* amorphous SiO2 surface with an OH density of 4.1 nm⁻², reaction [C7H5O2]* + MoO2Cl2 → Cl* + [C7H5O2]MoO2Cl at a full inhibitor layer of benzoic acid (bound by PhCOOH + OH* → C7H5O2* + H2O; 3.4 per nm²), 1.45 nm² surface unit cell: HSE06-D3(BJ)//r2SCAN+rVV10 (remark: not checked against measurements; a higher saddle may lie on the way; from a constrained structure, not a true saddle; one patch of a glass that a learned potential made; the slab has a lower form) transition-state energy relative to the separated reactants 1.01 eV, E_TS − E_IS, with the adsorbed state as initial state (IS) 1.58 eV
* bare cubic TaN(100), distorted, full inhibitor layer of aniline (bound by aniline → C6H6N* + ½ H2), 1.54 nm² cell, 3.9 molecules per nm²: rev-vdW-DF2//r2SCAN+rVV10 (remark: r2SCAN+rVV10 missed its lab check on layers' densities and losses; its electronic state is in doubt) mean energy of reaction per molecule -1.71 eV
* Ru(0001) with a quarter monolayer of hcp-hollow O in a (2×2) cell, compared with amorphous SiO2 at 4.1 OH nm⁻², initial uptake of methoxo(methyl)bis(methylcyclopentadienyl)hafnium with no inhibitor, precursor supplied at 10 Pa: transition-state theory on rev-vdW-DF2//r2SCAN+rVV10 (no better than guessing on published processes) (remark: this method missed its lab check on sticking probabilities; first steps on ideal surfaces, not a film's selectivity; one patch of a glass that a learned potential made; the reference surface relaxed to a lower form; the slab has a lower form; this approach missed its lab check on selectivity) log10 of the O/Ru-to-SiO2 uptake rate ratio at 150 °C 0.1, log10 of the O/Ru-to-SiO2 uptake rate ratio at 250 °C 0.9
* a-HfO2 with 6.7 F/nm², reaction [C4H9S]* + MoO2Cl2 → Cl* + [C4H9S]MoO2Cl at a full inhibitor layer of butanethiol (bound by BuSH + F* → C4H9S* + HF; 4.2 per nm²), 1.19 nm² surface unit cell: r2SCAN+rVV10 (remark: not checked against measurements; an unconfirmed saddle; one patch of a glass that a learned potential made; the slab has a lower form) transition-state energy relative to the separated reactants -0.68 eV, E_TS − E_IS, with the adsorbed state as initial state (IS) 0.30 eV
* amorphous Si3N4 with 4.3×10¹⁴ cm⁻² NH2 and 4.3×10¹⁴ cm⁻² NH, reaction Ru(tmm)(CO)3 → Ru(tmm)(CO)2* + CO (Ru(tmm)(CO)3 = tricarbonyl(trimethylenemethane)ruthenium) at a full inhibitor layer of phenol (bound by phenol → C6H5O* + H*; 1.7 per nm²), less one molecule per cell,, 1.16 nm² surface unit cell: rev-vdW-DF2//r2SCAN+rVV10 (remark: not checked against measurements; its edge-sharing tetrahedra may be unusually reactive; one patch of a glass that a learned potential made; the slab has a lower form) E(adsorbed products) − E(separated reactants) 0.34 eV, ΔE_rxn (separated reactants → separated products) 0.54 eV
* TiN(100) (clean surface), reaction Mo(CO)6 → Mo(CO)5* + CO* at a full inhibitor layer of trichloro(propyl)silane (bound by Si(nPr)Cl3 → SiC3H7Cl2* + Cl*; 1.7 per nm²), less one molecule per cell,, 1.78 nm² surface unit cell: r2SCAN+rVV10 (remark: not checked against measurements; its electronic state is in doubt) transition-state energy relative to the separated reactants -0.49 eV, E_TS − E_IS, with the adsorbed state as initial state (IS) 0.81 eV, ΔE_TS, inhibited minus uninhibited surface, each at its best site 0.59 eV, E(adsorbed products) − E(separated reactants) -0.74 eV
* clean Ru(0001), reaction [C4H9S]* + Ru(acac)3 → acac* + [C4H9S]Ru(acac)2 (Ru(acac)3 = tris(acetylacetonato)ruthenium) at a full inhibitor layer of butanethiol (bound by BuSH → C4H9S* + ½ H2; 5.7 per nm²), less one molecule per cell,, surface cell area 1.57 nm², p = 10 Pa: transition-state theory on optB88-vdW//r2SCAN+rVV10 (remark: not checked against measurements; a structure isn't fully relaxed; a surface atom is drawn up, over an unknown barrier; from a constrained structure, not a true saddle; the final products' energy is unknown; with estimated vibrations) log10(r_net / s⁻¹) per site at 150 °C, competing reactions neglected -65.1, log10(r_net / s⁻¹) per site at 250 °C, competing reactions neglected -54.0, log10(r_net / s⁻¹) per site at 350 °C, competing reactions neglected -46.5
* amorphous WO3 with 4.1 OH per nm² (a model of tungsten's native oxide), carrying the product of O-H* + Mo(NtBu)2(NMe2)2 → O-Mo(NtBu)2(NMe2)* + HNMe2, reaction Mo(NtBu)2(NMe2)* + H2 → MoH(NtBu)(NHtBu)(NMe2)*, surface cell area 1.46 nm², p = 10 Pa: transition-state theory on rev-vdW-DF2//r2SCAN+rVV10 (remark: not checked against measurements; one patch of a glass that a learned potential made; the precursor's own reaction is doubtful; the product can fall back, so it assumes a further step that takes 1 s; with estimated vibrations) log10(r_net / s⁻¹) per site at 150 °C, competing reactions neglected -15.6, log10(r_net / s⁻¹) per site at 250 °C, competing reactions neglected -12.2, log10(r_net / s⁻¹) per site at 350 °C, competing reactions neglected -11.4, log10(r_net / s⁻¹) per site at 450 °C, competing reactions neglected -11.5
* Mo native oxide, modeled as a-MoO3 with 4.1 OH/nm², MoO2Cl2 adsorbed on a full inhibitor layer of bis(dimethylamino)dimethylsilane (bound by SiMe2(NMe2)2 + H* → SiC4H12N* + C2H7N; 2.0 per nm²), 1.46 nm² surface unit cell: r2SCAN+rVV10 (remark: not checked against measurements; one patch of a glass that a learned potential made) E_ads of the molecule (negative = bound) -0.77 eV
* hydroxylated m-ZrO2(-111) slab carrying 4.5 bridging OH per nm², tetrakis(dimethylamido)zirconium adsorbed on a full inhibitor layer of aniline (bound by aniline + OH* → C6H6N* + H2O; 2.3 per nm²), less one molecule per cell,, 1.33 nm² surface unit cell: HSE06-D3(BJ)//r2SCAN+rVV10 (remark: not checked against measurements) E_ads of the molecule (negative = bound) -2.31 eV
* bare Cu(111), reaction Ru(PhEt)(Et-chd) → RuC8H12* + C8H10* (Ru(PhEt)(Et-chd) = (1-ethyl-1,4-cyclohexadiene)(ethylbenzene)ruthenium), 1.48 nm² cell, gas at 10 Pa: transition-state theory on r2SCAN+rVV10 (remark: this method missed its lab check on sticking probabilities; a by-product's leaving isn't counted; a structure isn't fully relaxed; an approximate top, which may be no true saddle; the product can fall back, so it assumes a further step that takes 1 s; with estimated vibrations) log10(r_net / s⁻¹) per site at 150 °C, competing reactions neglected 2.7, log10(r_net / s⁻¹) per site at 250 °C, competing reactions neglected 2.9, log10(r_net / s⁻¹) per site at 350 °C, competing reactions neglected 1.0, log10(r_net / s⁻¹) per site at 450 °C, competing reactions neglected -0.8
* wurtzite-type CoO(0001) surface with a bridging OH coverage of 5.7 nm⁻² (model of the native oxide of Co), reaction C2H5O* + H2 → EtOH + H* at a full inhibitor layer of ethanol (bound by EtOH + OH* → C2H5O* + H2O; 5.7 per nm²), 1.40 nm² surface unit cell: rev-vdW-DF2//r2SCAN+rVV10 (remark: r2SCAN+rVV10 missed its lab check on layers' densities and losses; includes a rearrangement of the surface; the reference surface relaxed to a lower form; this method nearly closes the oxide's gap) E_TS − E_IS, with the adsorbed state as initial state (IS) 0.56 eV
* clean W(110), reaction C2F3O* → CF3* + CO* at a full inhibitor layer of CF3COOH (bound by CF3COOH → C2OF3* + O* + ½ H2; 3.4 per nm²), 1.48 nm² surface unit cell: transition-state theory on r2SCAN+rVV10 (remark: this method missed its lab check on layers' densities and losses; the products may lie far above their lowest places; with estimated vibrations) log10(k_−1/s⁻¹) for the reverse step at 250 °C 5.4
* clean, unfunctionalized surface of amorphous Al2O3, reaction [C6H5N]H* + Ru(EtCp)2 → [C6H5N]Ru(EtCp)* + EtCpH (Ru(EtCp)2 = bis(ethylcyclopentadienyl)ruthenium) at a full inhibitor layer of aniline (bound by aniline → C6H6N* + H*; 2.7 per nm²), surface cell area 1.11 nm², p = 10 Pa: transition-state theory on r2SCAN+rVV10 (remark: not checked against measurements; one patch of a glass that a learned potential made; the separated products may be too high; with estimated vibrations) Arrhenius activation energy for desorption of the gaseous product at 250 °C 0.79 eV, log10 of the pre-exponential factor for product desorption in s⁻¹ at 250 °C 17.9, 250 °C desorption rate constant of the gaseous product, as log10(k/s⁻¹) 10.3
* clean Pt(111), H2 adsorbed on a full inhibitor layer of pyridine (bound by pyridine → C5H4N* + ½ H2; 4.2 per nm²), surface cell area 1.67 nm², p = 10 Pa: transition-state theory on r2SCAN+rVV10 (remark: this method missed its lab check on layers' densities and losses) log10(θ) at adsorption-desorption equilibrium for the intact molecule, 250 °C, reactions ignored -7.7
* 4H-SiC(0001) slab with every top-layer silicon atom terminated by one hydrogen atom, reaction Si-H* + Hf(MeCp)2Me(OMe) → Si-Hf(MeCp)2(OMe)* + CH4 (Hf(MeCp)2Me(OMe) = methoxo(methyl)bis(methylcyclopentadienyl)hafnium), 0.98 nm² surface unit cell: HSE06-D3(BJ)//r2SCAN+rVV10 (remark: r2SCAN+rVV10 missed its lab check on barriers; a lower path may exist; on the hexagonally stacked one of this polytype's two terraces) E_TS − E_IS, with the adsorbed state as initial state (IS) 2.35 eV, transition-state energy relative to the separated reactants 1.53 eV